DFT results

formula & symmetry & system & functional & remark & result \\
\hline
Ag2 Al1 Y1 & Fm-3m, cubic & gold incorporated on the silver sublattice, 1 in every 32 substituted & DFT-PBEsol & doubtful: the k-mesh, or the interpolation on it, may be too coarse & density of states within about 0.4 eV of the Fermi energy 0.458 states/eV per atom \\
Fe1 Ir3 & P4/mmm, tetragonal & bismuth incorporated on the iridium sublattice (site 2 of 2), 1 in every 24 substituted & DFT-HSE06 & doubtful & total spin magnetic moment of the cell 1.769 μB \\
Al1 B1 In1 P3(11-20) surface & P3m1, trigonal & 5.6 Å thick film & DFT-PBEsol & - & surface energy 0.42 J m-2 \\
Y2GeCl2 & P-3m1 & sheet, 2 layers & r²SCAN+D3(BJ) & - & EA 4.10 eV \\
Al3 Ge2 Sc3 Zn1(10-10) surface & P-62m, hexagonal & 17.6 Å thick film & DFT-HSE06 & - & WF 3.33 eV \\
ordered Ga$_{2}$Ge$_{0.5}$Si$_{0.5}$O$_{5}$ & P-1, triclinic & neutral vacancy on the gallium sublattice (site 1 of 2), simulation box of 32 atoms & DFT-r2SCAN & doubtful: the cell, or its vacuum, may be too small for this result & average nearest-neighbor outward relaxation at the defect site 0.095 Å; maximum atomic displacement in the host lattice 0.239 Å \\
Al2 In3 N2 P3(010) surface & Imm2, orthorhombic & 5.8 Å thick film & DFT-r2SCAN & - & EA 4.40 eV \\
Al1 Ir2 Zn1(110) surface & Fm-3m, cubic & 6.3 Å thick film & DFT (LDA) & doubtful & density of states within about 0.2 eV of the Fermi energy 0.737 states/eV per atom \\
Nb2MoGe6 & C222 & (001) surface, 6.7 Å film & DFT (LDA) & doubtful: it includes the strain energy of another functional's geometry & surface energy 2.05 J m-2 \\
As1 Cs1 P1 S7 V1 & P1, triclinic & - & TM & doubtful: it includes the strain energy of another functional's geometry & ΔE$_{f}$ -0.63 eV atom⁻¹ \\
Ca1 Fe2 Ni3 & P6/mmm, hexagonal & sodium incorporated on the calcium sublattice, 1 in every 6 substituted & BEEF-vdW & doubtful: it includes the strain energy of another functional's geometry & energy of substitution 1.53 eV \\
ordered MoAs$_{0.5}$P$_{0.5}$ & P-6m2, hexagonal & neutral vacancy on the phosphorus sublattice, simulation box of 36 atoms & r²SCAN+D3(BJ)-ATM & - & density of states within about 0.4 eV of the Fermi energy 0.526 states/eV per atom \\
Ag1 Sb1 Sn2(11-20) surface & R-3m, rhombohedral & 8.4 Å thick film & r²SCAN+SOC & doubtful & density of states within about 0.2 eV of the Fermi energy 0.461 states/eV per atom \\
ordered Hg$_{0.75}$Cd$_{0.25}$Se$_{0.5}$Te$_{0.5}$ & Cm, monoclinic & - & TM & - & calculated band gap 0.00 eV \\
Br6 K5 Rb1 & Cm, monoclinic & - & r²SCAN+D4 & - & ΔE$_{f}$ -2.08 eV atom⁻¹ \\
Hf1 O8 Sn1 Zn4 & P2/m, monoclinic & - & r²SCAN+rVV10 & - & calculated largest gap near E$_{F}$ 2.260 eV; calculated ε(lowest unoccupied) − ε(highest occupied) 2.260 eV \\